First-principles data

[PBEsol] B8 BeTe, at 20 GPa: V/N = 15.6 Å^3/atom
[PET-OMat-S (machine-learned potential)] cubic AlCu2Nb [Fm-3m]: vL (polycrystal) = 5.185 km s⁻¹, polycrystalline transverse sound velocity = 2.188 km s⁻¹, θD^el = 303.8 K
[PBEsol] tetragonal CdPb4Se5 [I4/mmm]: E_form = -0.51 eV/atom
[MACE-MPA-0 (machine-learned potential)] ZrPtO4 [I41md]: compression modulus = 191 GPa
[SevenNet-0 (machine-learned potential)] tetragonal Ba4Ge3O10 [I4/mmm] (remark: without LO-TO splitting): highest optical phonon frequency at Γ = 503 1/cm
[r²SCAN+SOC] cubic Laves phase Ni2Np: net magnetic moment μ = 1.24 μ_B/atom; vs measured: saturation moment per atom 0.367 μB (Laves phase, polycrystal, 5 K, extrapolated to saturation)
[PBEsol] cubic F3HgTl [Pm-3m]: CBM effective mass = 0.58 m0
[r²SCAN+D4] rhombohedral Ga2S2Te [R-3m], (0001) in-plane biaxial strain of -1%: DOS within ~0.2 eV of EF = 0.216 states/eV per atom
[r2SCAN] tetragonal CrTa8 [I4/mmm]: DOS within ~0.2 eV of EF = 1.184 states/eV per atom, GH = 64.23 GPa, Young's modulus (Voigt–Reuss–Hill average) = 174.5 GPa, C11 = 293.9 GPa, C12 = 155.2 GPa, C13 = 162.9 GPa
[r2SCAN] orthorhombic Ag2Nb [Immm]: min. optical phonon freq. at Γ (imag. as negative) = 85.60 1/cm
[r²SCAN+rVV10] C10H12P2 [P-1]: calculated smallest direct gap = 2.841 eV
[HSE06+BSE] tetragonal O3PbSn [P4/mbm]: 589 nm reflectivity = 19.17 %, 589 nm refractive index = 2.558
[MS-PBEl] cubic FeMnSnV [F-43m]: calculated smallest direct gap = 0.638 eV
[rigid-ion Morse (force field)] Ca2MgO3 [P-3m1]: GH = 63.57 GPa, Young's modulus (Voigt–Reuss–Hill average) = 164.1 GPa, C11 = 193.6 GPa, C12 = 96.58 GPa, C13 = 93.11 GPa, C33 = 223.0 GPa
[r2SCAN] tetragonal BaFeLaO4 [I4mm]: E_form = -2.81 eV/atom
[r2SCAN] tetragonal GeI6K2 [I4/m] (remark: doubtful: the cell is unstable against strain in DFT): compression modulus = 13 GPa